DD-PBE0 on HSE06 geometries run on AlN, Ti–Zr complex (Ti_Al–Zr_Al), charge +1, spin 1/2, about Cs symmetry, nucleus: Al with 4 N at 1.86 to 1.90 Å, 3.23 Å from the atom with the most spin, mean of 2 alike finished: quadrupole coupling eQVzz/h of ²⁷Al = -3.20 MHz, net spin on the atom (in its Voronoi cell) = 0.004 electrons
DFT-r2SCAN run on amorphous In-Ga-Zn oxide (In:Ga:Zn = 3:1:2), O atom (neighbours Zn at 2.03 Å (which has 3 O), In at 2.15 Å (5 O), Zn at 2.16 Å (4 O), In at 2.26 Å (5 O); 2.55 Å from the defect) at an O vacancy holding one H (charge -1; as H on metal; the missing O was bonded to 1 In and 3 Zn; nearest metals Zn at 1.7 Å, Zn at 1.9 Å, In at 2.0 Å, Zn at 2.1 Å and Zn at 3.3 Å) (remark: such values missed their lab check; a learned potential made the glass; it may ionize in a larger cell; metals trap two of the electrons, and in HSE06 such forms are almost never as stable as charge +1) finished: quadrupole coupling C_Q of ¹⁷O = 4.75 MHz, field-gradient asymmetry η = 0.26
HSE06 (relaxed in HSE06) run on O_i in a-Ga-Zn-O (Ga:Zn = 1:1), site average (remark: a learned potential made the glass; not checked against measurements, and a related check on crystals missed) finished: effective correlation energy U = -0.62 eV
rev-vdW-DF2 run on bare hexagonal La2O3(0001), band of the Hf-O stretch of O bonded to Hf and three La (mixed with the La-O stretch of O bonded to Hf and three La; Hf-O stretch of O bonded to Hf and two La; one mode per cell) at the reacting site after the step HfCl4 → HfCl3* + Cl*, 1.2 nm² cell (remark: not checked against measurements; other bonds also changed, which the equation doesn't show; the product may have lower forms) finished: infrared intensity (per cell, field normal to the surface) = 24 km/mol
DFT-HSE06 run on GaN, Ca–Cd complex (Ca_Ga–Cd_Ga), charge +1, spin 3/2, about C1 symmetry, nucleus: N with 3 Ga at 1.96 to 1.98 Å and 1 Ca at 2.26 Å, with the most spin (remark: a state with opposed spins is lower; the ground state is unsure) finished: net p spin on the atom (in its PAW sphere) = 0.498 electrons
rev-vdW-DF2 run on Cr_1 on monolayer WSe2 (remark: the same calculation in r2SCAN+rVV10 missed its lab check on barriers; a closer site of lower spin may have been missed) finished: hopping diffusion barrier in the easiest direction = 0.148 eV
optB88-vdW//rev-vdW-DF2 run on reaction Pt(CH3)(Cp)* → Pt(Cp)* + CH3* on Pt(111) (remark: this method puts whole depositions too far uphill; an adsorbate's ring lies on the surface, and has nearly left its metal) finished: reaction energy (each species adsorbed separately) = -0.09 eV
DFT-HSE06 run on monoclinic HfO2 (space group P2_1/c), substitutional Se on the O site (Se_O), charge +3, spin 1/2, on the O site with 3 Hf at a mean 2.08 Å, about C1 symmetry, nucleus: Se with 2 O at 1.93 to 1.98 Å and 3 Hf at 2.55 to 2.83 Å, part of the defect and with the most spin (remark: this charge is never the stable one; the isotropic part lacks core polarization; in a test radical the isotropic part was over 25% off the all-electron value) finished: isotropic ⁷⁷Se hyperfine coupling a = 1155 MHz, axial ⁷⁷Se hyperfine coupling b (A∥ = a + 2b) = 269 MHz
DFT (LDA) run on Ruddlesden-Popper-type Sr4Ti3O10 with zirconium substituting for 2 of the titanium atoms in 2 formula units, most stable configuration found, fully relaxed (zero stress), space group P21/c, RP cell axes ordered a ≤ b, single domain, clamped, 0 K (remark: the same calculation in r2SCAN+rVV10 missed its lab check; the Ruddlesden-Popper cell can't hold tilts that may lower it) finished: permittivity between fields of ±1 MV/cm (along b) = 132, polarization induced by 1 MV/cm (along b) = 11.63 μC/cm², energy density stored at 1 MV/cm (along b) = 5.05 J/cm³
DD-r2SCAN run on 4H-SiC, B–Be complex (B_C–Be_Si), lowest formation energy configuration for each q (remark: the pair may not be bound; not checked against measurements) finished: lowest principal value of the elastic dipole (positive if it expands the crystal) (charge -3, Fermi level at the valence band top) = 3.4 eV, middle principal value of the elastic dipole (positive if it expands the crystal) (charge -3, Fermi level at the valence band top) = 3.7 eV, highest principal value of the elastic dipole (positive if it expands the crystal) (charge -3, Fermi level at the valence band top) = 15.4 eV
DFT-r2SCAN run on low-density a-InGaZnO4 (ρ = 5.24 g/cm³), O atom (neighbours Zn at 1.95 Å (which has 3 O), Ga at 1.97 Å (5 O), Zn at 2.02 Å (5 O), In at 2.26 Å (4 O); H at 2.12 Å; 2.12 Å from the defect) at an O vacancy with one H 3.9 Å away (charge 0; as H on metal; the missing O was bonded to 1 In, 2 Ga and 1 Zn; the metals nearest to the vacant site are In at 2.0 Å, Zn at 2.3 Å, Zn at 2.4 Å, In at 2.6 Å and Zn at 3.5 Å) (remark: not checked against measurements; a learned potential made the glass; it may ionize in a larger cell; this form is never the stable one in HSE06) finished: isotropic ¹⁷O hyperfine coupling = -76.0 MHz, principal ¹⁷O hyperfine value (smallest in size) = -66.0 MHz, principal ¹⁷O hyperfine value (middle in size) = -66.0 MHz, principal ¹⁷O hyperfine value (largest in size) = -95.0 MHz
r2SCAN+rVV10 run on H/Si(110) at a coverage of one H on every top-layer Si atom, etch step (*Si)(*SiH)2SiH + Cl2(g) → (*SiH)2SiHCl + *SiCl (Cl2 breaking the Si-Si back bond), cell area 1.25 nm² finished: zero-point correction to the reaction energy (from the separated reactants to the product) = 0.05 eV